DFT-LDA run on ZrMoS3Te (P3m1), neutral Zr-on-Mo antisite, 24-atom cell, from the pure elements (remark: doubtful: it includes the strain energy of another functional's geometry) finished: defect formation enthalpy ΔHf = -1.86 eV
DFT (PBEsol) run on InGaNSb (R3m), (11-20) facet, 3.9 Å film finished: calculated VBM–CBM gap = 1.46 eV
RPBE run on Be3ZnSTe3 (R3m) (remark: doubtful) finished: compression modulus = 83 GPa
DFT (PBEsol) run on ordered Ge1.5Si1.5N4 (R3), V(N)^{0} defect (next to 2 Ge and 1 Si), 28-atom cell finished: calculated largest energy gap near the Fermi level = 1.006 eV, calculated gap between the highest occupied and lowest unoccupied levels = 0.000 eV